Compound, Symmetry, System, Theory, Remark, Result
amorphous In-Ga-O with In:Ga = 1:5, -, "Ga atom (bonded to 5 O; 2.42 Å from the defect) at interstitial H (charge -1; as a hydroxyl; nearest metals Ga at 2.2 Å, Ga at 2.4 Å, In at 2.7 Å, In at 3.0 Å and Ga at 3.2 Å)", r²SCAN, "such values missed their lab check; a learned potential made the glass; metals trap two of the electrons, and in HSE06 such forms are almost never as stable as charge +1; includes a lasting rearrangement of the glass; the sign means little, as η is near 1", quadrupole interaction constant C_Q of the ⁷¹Ga nucleus 19.9 MHz; EFG asymmetry parameter η 0.91
clean C54 TiSi₂(001) surface, -, "Hf atom (bonded to 4 N, and to 2 Si of the surface) of intact adsorbed Hf(NEtMe)4, coverage 0.64 per nm²", r2SCAN on r2SCAN+rVV10 geometries, "the thin slab distorts; the surface is metastable, as it has a lower form", "Bader charge on Hf in the ground state 2.22 e; net Bader charge of the core-ionized hafnium atom, core-hole charge included 1.97 e; gain in QTAIM electron population of the adsorbate due to the core hole (exaggerates the charge transfer) 1.00"
the reaction SiH3CH3* → SiH2CH3* + H* on Si-terminated TaSi2(10-12) precovered with 7.9 CH3O per nm², -, 1.53 nm² cell, harmonic transition-state theory on optB88-vdW//rev-vdW-DF2, "the same calculation in rev-vdW-DF2 missed its lab check on clean surfaces' barriers; the layer has a lower arrangement that the search missed; the surface itself rearranges; counts from the reactant's rearranged layer; the top may be too high, as its layer is in a higher form than the reactant's; the search may have missed a lower arrangement of the layer; may include a further rebuilding of the surface; the barrier may be far too high, as the top wasn't joined to the reactant; any barrier to entering the layer is left out; no saddle, as the path falls straight to the products", "log10(reaction probability per collision from the gas) at 300 °C, site blocking by the layer ignored -7.7"
CH₂NH₂* → CH₂* + NH₂* on Co/Si-terminated CoSi₂(110), -, -, r2SCAN+rVV10//rev-vdW-DF2, not checked against measurements, "energy change of the surface reaction, each species adsorbed on its own -0.98 eV"
amorphous Ga-Zn oxide (Ga:Zn = 1:5), -, "Zn atom (bonded to 4 O; 3.60 Å from the defect) at an O vacancy (charge 0; the missing O was bonded to 2 Ga and 1 Zn; nearest metals Ga at 1.3 Å, Ga at 1.5 Å, Zn at 2.6 Å, Zn at 3.1 Å and Zn at 3.1 Å)", LAK on r2SCAN geometries, such values missed their lab check; a learned potential made the glass, ⁶⁷Zn NMR quadrupolar coupling parameter C_Q 21.9 MHz
rutile TiO2 with 1 La for Ti and 1 V for Ti in 16 formula units, -, "lowest arrangement found, stress-free, space group P1, the ideal rutile cell's axes a ≤ b, single domain at 0 K and fixed strain", GGA-PBEsol, "the same calculation in r2SCAN+rVV10 missed its lab check; the rutile cell is partly reconstructed; the rutile cell can't hold a distortion that may lower it; the cell is polar, so this may be a frozen ferroelectric's response; undoped rutile TiO2 comes out much too soft", "effective dielectric constant along the c axis over a ±1 MV/cm field range 217; dielectric polarization induced by a c-axis bias of 1 MV/cm of the stiffer polarity 17.61 μC cm⁻²; dielectric energy density at 1 MV/cm along the stiffer of the ±c directions 8.65 J/cm³; ΔPc at 1 MV/cm (E ∥ c, softer sense) 20.67 μC cm⁻²; volumetric energy density stored on charging to 1 MV/cm along c with the softer bias polarity 10.70 J/cm³"
"aqueous conversion of [Cu(C2H6O2)(H2O)2]⁺ (distorted T-shaped, singlet, ligand bound by 1 alcohol OH, protonated at alcohol O and coordinated alcohol O) to [Cu(C2H6O2)(H2O)]⁺ (T-shaped, singlet, ligand bound by 2 alcohol OH, protonated at coordinated alcohol O ×2)", -, "balanced by liquid water; ligand, in any protonation state: ethylene glycol", PBE0-D3(BJ)/SMD//B3LYP-D4 with no outer waters, not checked against measurements, Gibbs energy change under standard-state conditions at 25 °C -2.9 kJ/mol
Li-substituted m-phase HfO₂ (P21/c) with a Li cation fraction of 6.25% and a compensating O-vacancy fraction of 4.69%, -, "stress-free, one quasi-random Hf30Li2O61 cell", r2SCAN+rVV10, not checked against measurements, E − E_Pca2_1 -40.4 meV per formula unit
"atomic N adsorbed on bare Si(111), with adatoms and rest atoms (2×2)", -, coverage 0.65 per nm², r2SCAN+rVV10, -, "ΔE_vac on adsorption 0.09 eV; adsorbate magnetic moment, Hirshfeld spin analysis, magnitude 0.00 μ_B"
sapphire (Al₂O₃), -, "oxygen divacancy (VO–VO), net spin 1 μB at charge +3 and 0 μB at charge +2", r²SCAN, one charge is never the lowest (negative U); the pair isn't bound at some charges, configuration coordinate displacement ΔQ for the +3/+2 transition 1.77 amu^½ Å; largest atomic displacement between the +3 and +2 charge states 0.18 Å
reaction Sc(Me-amd)3* → Sc(Me-amd)2* + Me-amd* on Al/Sc-terminated Al3Sc(111) precovered with 2.5 CH3CH(CH2)CH3 per nm², -, "2.03 nm² cell, Me-amd: N,N'-dimethylacetamidinate", RPBE//rev-vdW-DF2, "the reactant is unbound in this method, so this means little", transition-state energy relative to the adsorbed reactant 0.95 eV
SiH3 adsorbed on Si-terminated tetragonal WSi2(112) precovered with 4.0 N(CH3)2 per nm², -, 1.24 nm² cell, r2SCAN+rVV10//rev-vdW-DF2, the same calculation in rev-vdW-DF2 missed its lab check on clean surfaces, reaction energy of formation from gaseous SiH₄ and gaseous H₂ -0.49 eV
HfO₂, Pca2₁, "carbon-nitrogen pair (CO–NO), in its lowest form at each charge", r²SCAN, not checked against measurements, "minimum eigenvalue of the elastic dipole tensor P(q = +1), electron chemical potential at the VBM (positive for a defect that expands the host) -7.5 eV; P2 (principal elastic dipole components ordered P1 ≤ P2 ≤ P3, positive = expansive), q = +1, EF = E_VBM 8.8 eV; P_max(q = +1, EF = E_VBM), largest eigenvalue of the elastic dipole tensor (positive = expansion) 19.4 eV"
"SiO₂(101) (α-cristobalite, 4.9 single silanols/nm²)", -, "band of the bend of CH bonded to two C and Ru (the 2nd highest in wavenumber of 6 such; one mode per cell) at the reacting site after the step O-H* + RuCpEt(CO)2 → O-Ru(C5H5)(CO)2* + C2H6, 1.6 nm² cell", rev-vdW-DF2, such values missed their lab check in r2SCAN+rVV10; the product may have lower forms, harmonic wavenumber 1241 cm^-1
gaseous CoF(iPr-amd), -, "name: (N,N'-diisopropylacetamidinato)fluorocobalt", ωB97M-V//ωB97X-D3(BJ), not checked against measurements; a ground state's spin is unsure, adiabatic ionization energy (AIE) 7.62 eV
clean Pt(111) surface, -, "N atom (in NH; bonded to H, and to 3 Pt of the surface) of the adsorbed product of the step NH2* → NH* + H* (earlier: NH2 is adsorbed alone), coverage 0.94 per nm²", r2SCAN+rVV10, the program warned about the relaxation's electronic state; the product may have lower forms, d(N–H) 1.02 Å; N–Pt bond length to the surface 1.99 Å; height above the topmost non-hydrogen atom of the adsorbate-free surface 1.1 Å
"single Al adatom at an Ni-substituted B-type step of Al(111), with every second edge atom replaced by Ni", -, -, r2SCAN+rVV10, "this method missed its lab check on barriers; the adatom is metastable, as it's lower once it enters or rearranges the surface; the clean slab's structure differs between functionals; the added element's arrangement is assumed", edge-diffusion activation barrier at the lower step edge (hop mechanism) 0.673 eV
Ir in place of one Mo atom 2.3 Å below the stepped Mo(321) surface, -, -, rev-vdW-DF2, -, h_Ir above the clean-surface top atomic plane -2.36 Å; off-site relaxation distance of iridium 0.04 Å; distance between Ir and the closest Mo atom 2.66 Å; QTAIM charge of Ir -1.08 e; maximum relaxation distance of any host atom 0.12 Å
WC, P6̄m2, "WC-type structure, in shear on (11-22) along [11-2-3], other stresses relaxed", GGA-PBEsol, not checked against measurements, engineering shear strain γ at the ideal shear strength 28 %
rhombohedral BaTiO3, R3m, interstitial Pt, HSE, this charge state isn't settled, "r_min(Pt–O), charge state q = +6 1.87 Å; r_min(Pt–O), charge state q = +4 1.91 Å; r_min(Pt–O), charge state q = +3 1.91 Å; r_min(Pt–O), charge state q = +2 2.01 Å; r_min(Pt–O), charge state q = +1 2.01 Å"
1L CuInP₂Se₆ (CuInP₂S₆ prototype), -, "at -2% biaxial strain, relaxed from a polar start, dipole pointing up", GGA-PBEsol, the same calculation in r2SCAN+rVV10 missed its lab check; another form is lower than the polar one, vertical position of the mobile cation relative to the layer centre (positive up) 1.267 Å
clean Ru(0001) surface, -, "band of the antisymmetric W-F stretch of F bonded to Ru and W (the higher in wavenumber of 2 such; one mode per cell) at the reacting site before the step WF5* → WF4* + F* (earlier: WF6 dissociates at its bond to F), 1.0 nm² cell", GGA-PBEsol, not checked against measurements, infrared band strength per cell for out-of-plane polarisation 0.0 km/mol
4H-SiC, P63mc, "Re on Si's site, 4H polytype, charge +2, spin 1/2, on the quasi-cubic site of Si, about C1 symmetry, nucleus: Si with 4 C at 1.87 to 1.94 Å, 3.18 Å from the atom with the most spin", PBEsol on HSE06 geometries, the isotropic part lacks core polarization, Si-29 contact hyperfine constant -29.2 MHz; anisotropic ²⁹Si hyperfine constant b (A∥ = a + 2b) -2.82 MHz
gaseous HfCpBr3, -, name: tribromo(cyclopentadienyl)hafnium, binary-encounter-Bethe (BEB) theory on G0W0 levels//ωB97X-D3(BJ), not checked against measurements, total electron-impact ionization cross section at 70 eV 28.5 Å²; total electron-impact ionization cross section at 100 eV 27.0 Å²; total electron-impact ionization cross section at 200 eV 20.6 Å²; total electron-impact ionization cross section at 500 eV 11.8 Å²; total electron-impact ionization cross section at 1000 eV 7.05 Å²
protonolysis reaction MoI₄(g) + HCOOH(g) → Mo(HCOO)I₃(g) + HI(g), -, -, transition-state theory with Eckart tunneling on ωB97M-V//ωB97X-D3(BJ), this method missed its lab check on rates, log₁₀ of the second-order rate constant (cm³ molecule⁻¹ s⁻¹) in the infinite-pressure limit at 100 °C -18.6; log₁₀ of the second-order rate constant (cm³ molecule⁻¹ s⁻¹) in the infinite-pressure limit at 200 °C -17.6; log₁₀ of the second-order rate constant (cm³ molecule⁻¹ s⁻¹) in the infinite-pressure limit at 300 °C -16.9; log₁₀ of the second-order rate constant (cm³ molecule⁻¹ s⁻¹) in the infinite-pressure limit at 400 °C -16.3
"F-covered ZrN(100) at a coverage of 7.2 F atoms/nm², starting from the clean surface", -, "removal of one surface atom as ZrF(g), 0.84 nm² cell", r2SCAN+rVV10, not checked against measurements; an upper bound, "lowest removal energy found among the sites, with any ligands supplied by the surface 7.81 eV"
MgO, Fm-3m, "Pd on Mg's site, charge +1, spin 1/2, about D4h symmetry, nucleus: Mg with 6 O at 2.05 to 2.11 Å, 4.26 Å from the atom with the most spin, mean of 2 alike", r2SCAN on HSE06 geometries, the isotropic part lacks core polarization, A_iso(²⁵Mg) -3.95 MHz; anisotropic ²⁵Mg hyperfine coupling constant b (A∥ = a + 2b) -0.58 MHz
pre-reactive complex of the abstraction Zn(C₂H₅)₂ + O → Zn(C₂H₄)(C₂H₅) + OH in the gas phase, -, triplet, PBE0-D3(BJ)//ωB97X-D3(BJ), not checked against measurements, "H(298 K) − ΣH(free reactants, 298 K) -121.8 kJ/mol"
amorphous In-Ga-Zn-O (In:Ga:Zn = 5:1:3), -, "Zn atom (bonded to 4 O; 3.82 Å from the defect) at an O vacancy (charge +2; the missing O was bonded to 3 In and 1 Zn; nearest metals Zn at 2.2 Å, In at 2.4 Å, In at 2.5 Å, In at 2.6 Å and In at 3.0 Å)", r²SCAN, such values missed their lab check; a learned potential made the glass, ⁶⁷Zn NMR quadrupolar coupling parameter C_Q -20.0 MHz; EFG asymmetry parameter η 0.47
amorphous In-Zn-O with In:Zn = 2:1, -, "In atom (bonded to 4 O and 1 H; to 5 O without the defect; 2.03 Å from the defect) at an O vacancy holding one H (charge +1; as H on metal; the missing O was bonded to 3 In and 1 Zn; nearest metals In at 2.1 Å, Zn at 2.4 Å, In at 2.6 Å, In at 2.7 Å and In at 3.0 Å)", LAK on r2SCAN geometries, "such values missed their lab check, which had only other elements; a learned potential made the glass; includes a lasting rearrangement of the glass", C_Q(¹¹⁵In) -162 MHz
gaseous ScCl2(NiPr2), -, name: dichloro(diisopropylamido)scandium, ωB97M-V//ωB97X-D3(BJ), -, scandium 3d content of the orbital containing the added electron in the relaxed negative ion 60 %; scandium 4s content of the orbital containing the added electron in the relaxed negative ion 25 %; added-electron orbital character not attributable to occupied free-atom shells (geometry-optimized anion) 15 %; RMS radius of the excess-electron orbital in the relaxed anion 1.6 Å
Mo₃Al, Pm3̄n, "vacancy-mediated beryllium diffusion, starting from Be on Mo's site and a vacancy of Mo, whose lowest pair has Be moved to Al's site", r²SCAN, this method missed its lab check; an upper bound, extrinsic diffusion activation energy (fixed vacancy concentration) 2.05 eV